1. insertion reaction PtCl2(CO)2 + SiCl2 → Pt(SiCl3)Cl(CO)2 in the gas phase: ωB97X-D3(BJ) internuclear separation of the reacting Pt–Cl bond in the first reactant 2.28 Å, Mayer's bond order for the reacting platinum-chlorine bond in the first-listed reactant 0.81, Pt partial charge in the first reactant (Hirshfeld scheme) 0.33 e
2. gas-phase ligand exchange between Pt(CH3)2(CO)2 and SiH2Cl2 to form Pt(CH3)Cl(CO)2 and SiH2ClCH3: ωB97X-D3(BJ) Pt-Cl distance (new bond, first product) 2.30 Å, MBO of the newly formed Pt–Cl bond in product 1 0.77, partial atomic charge (Hirshfeld) on Pt in product 1 0.30 e, r(Si–C) for the bond formed in the second product 1.86 Å, Si-C Mayer BO (bond formed, product 2) 1.13, Hirshfeld charge at the Si center of the second product 0.35 e
3. the gas-phase ligand exchange PtCl2(CO)2 + SiH3N(CH3)2 → Pt(N(CH3)2)Cl(CO)2 + SiH3Cl: ωB97X-D3(BJ) internuclear separation of the reacting Pt–Cl bond in the first reactant 2.28 Å, Mayer's bond order for the reacting platinum-chlorine bond in the first-listed reactant 0.81, Pt partial charge in the first reactant (Hirshfeld scheme) 0.33 e, Si–N bond length (reacting bond, second reactant) 1.72 Å, Si–N Mayer bond order in the second reactant (reacting bond) 1.11, Hirshfeld (stockholder) charge of silicon in the second reactant 0.34 e
4. gaseous PtCl(CO)2⁻, singlet, anion of: dicarbonylchloroplatinum: ωB97X-D3(BJ) Pt-Cl internuclear distance 2.459 Å, Pt–C distance (center to ligand) 1.873 Å, θ_C-Pt-C 127 deg, θ_min(C–Pt–Cl) 116 deg, maximum bond angle θ(C-Pt-Cl) 117 deg
5. reactant complex (RC) for the ligand-exchange reaction PtCl2(CO)2 + SiH2I2 → PtClI(CO)2 + SiH2ClI in the gas phase, singlet: ωB97X-D3(BJ) r(Pt–Cl) of the scissile bond 2.29 Å, Pt–Cl Mayer BO (bond cleaved in the reaction) 0.80, r(Si–I) of the scissile bond 2.42 Å, Si–I Mayer BO (bond cleaved in the reaction) 1.14, separation of the platinum and iodine atoms between which the reaction forms a bond 3.98 Å, Mayer bond order of the Pt–I bond formed in the reaction 0.04
6. gas-phase ligand exchange between PtCl2(CO)2 and AlI3 to form PtClI(CO)2 and AlClI2: ωB97X-D3(BJ) internuclear separation of the reacting Pt–Cl bond in the first reactant 2.28 Å, Mayer's bond order for the reacting platinum-chlorine bond in the first-listed reactant 0.81, Pt partial charge in the first reactant (Hirshfeld scheme) 0.33 e, Al–I bond length (reacting bond, second reactant) 2.43 Å, Al–I Mayer bond order in the second reactant (reacting bond) 1.29, Hirshfeld (stockholder) charge of aluminum in the second reactant 0.35 e
7. gaseous PtCl2⁺, quartet, cation of: platinum dichloride: ωB97X-D3(BJ) Pt–Cl distance (center to ligand) 2.132 Å, θ_Cl-Pt-Cl 180 deg
8. complex of PtHCl(CO)2 with BH2Cl formed when PtCl2(CO)2 and BH3 exchange ligands in the gas phase, singlet: ωB97X-D3(BJ) r(Pt–Cl) of the scissile bond 3.47 Å, Pt–Cl Mayer BO (bond cleaved in the reaction) 0.06, r(B–H) of the scissile bond 4.37 Å, B–H Mayer BO (bond cleaved in the reaction) 0.00, separation of the platinum and hydrogen atoms between which the reaction forms a bond 1.57 Å, Mayer bond order of the Pt–H bond formed in the reaction 0.85